NdAlO₃(0001)/B₆O(0001) stack by r²SCAN+rVV10 => ideal work of separation (W_sep) 3.24 J/m^2, closest atomic contact across the interface 1.40 angstrom, interface dipole barrier -0.968 eV
P-3m1 ZrS2(0001) on F-43m AlP(110) by r²SCAN+rVV10 => ideal work of separation (W_sep) 0.269 J/m^2, closest atomic contact across the interface 2.36 angstrom, interface dipole barrier 0.0761 eV
P63/mmc Ti2AlN(10-10) on F-43m BAs(110) by r²SCAN+rVV10 (remark: this method failed a lab check: work of separation) => ideal work of separation (W_sep) 1.51 J/m^2
LaZn₅(112̄1)/MgAu(110) stack by r²SCAN+rVV10 => ideal work of separation (W_sep) 1.93 J/m^2, closest atomic contact across the interface 2.48 angstrom, contact potential difference Φ(LaZn₅) − Φ(MgAu) -0.290 eV